Calculated properties

We ran GGA-PBE on titanium orthosilicate (space group I-4m2) and found that its E_f is -2.85 eV/atom.

We ran SevenNet-0 (machine-learned potential) on silicon carbide (space group Cmmm) (remark: doubtful: it includes the strain energy of another functional's geometry) and found that its E_f is 0.25 eV/atom. In the lab, SiC (phase not stated) shows a formation enthalpy of -65.3 kJ/mol (298 K).

We ran PET-OMAD-S (machine-learned potential) on Ag3CuI4 (space group P-43m) and found that its E_f is -0.28 eV/atom.

We ran MS2 on MgCdSe2 (space group P3m1) and found that its E_f is -0.97 eV/atom.

We ran LAK on Ca2SrNSb (space group P4/mmm) and found that its E_f is -1.08 eV/atom.

When CuCaN (space group P63/mmc) is calculated with GGA-PBEsol, the E_f is -0.27 eV/atom.

When Al2GaScN4 (space group P4mm) is calculated with GGA-PBEsol, the E_f is -1.21 eV/atom.

We ran GGA-PBE on MoNbN (space group P3m1) (remark: doubtful: it includes the strain energy of another functional's geometry) and found that its E_f is -0.46 eV/atom.

We ran GGA-PBEsol on CuYAs2 (space group P4/nmm) and found that its E_f is -0.87 eV/atom.

When VTaN2 (space group Imm2) is calculated with GGA-PBEsol, the E_f is -1.33 eV/atom.

We ran GGA-PBEsol on Heusler SnPd2Y and found that its E_f is -0.90 eV/atom.

We ran GGA-PBEsol on Ga2Ti (space group I4/mmm) and found that its E_f is -0.25 eV/atom.

We ran GGA-PBE on Co6TaTi (space group P-6m2) and found that its E_f is -0.19 eV/atom.

We ran GGA-PBEsol on TaZrC2 (space group P-6m2) and found that its E_f is -0.21 eV/atom.

We ran r2SCAN meta-GGA on ScAlN2 (space group P3m1) and found that its E_f is -1.71 eV/atom.

When Nb3TiC4 (space group Pm-3m) is calculated with GGA-PBEsol, the E_f is -0.74 eV/atom.

We ran r2SCAN meta-GGA on TaTiSi2 (space group P4/mmm) and found that its E_f is -0.30 eV/atom.

When YScIn2N4 (space group I-4m2) is calculated with PET-OMat-S (machine-learned potential), the E_f is -0.77 eV/atom.

We ran optB88-vdW on InGa2As2Sb (space group I-4m2) and found that its E_f is -0.23 eV/atom.

We ran DFT-LDA on Al3BN2P2 (space group P-4m2) and found that its E_f is -0.89 eV/atom.

When barium aluminum tantalate (space group Fm-3m) is calculated with DFT-LDA, the E_f is -3.55 eV/atom.

We ran r2SCAN meta-GGA on Ta2NbN3 (space group P-6m2) and found that its E_f is -1.34 eV/atom.

When ThCr2Si2-type Ir2LaSi2 is calculated with GGA-PBE, the E_f is -1.02 eV/atom.

We ran GGA-PBE on MoCoRhCu (space group I-4m2) (remark: doubtful: it includes the strain energy of another functional's geometry) and found that its E_f is 0.09 eV/atom.